SiSSe (P3m1) by PBE+D3(BJ) -> mean electron mass 0.32 m_e